Computed values

Task: estimate the r²SCAN result for the (100) facet of Zr₈Au intermetallic in #139 (9.5 Å film).
Answer: DOS within ~0.2 eV of EF 1.224 states/eV per atom

Task: estimate the SCAN result for a neutral Pt vacancy (V_Pt) (site 1 of 4) in titanium platinum germanide Ti₂Pt₉Ge in #123 (24-atom cell) (remark: doubtful: the average over energy may be far from the value at the Fermi level itself, and can even change the other way).
Answer: DOS within ~0.4 eV of EF 0.486 states/eV per atom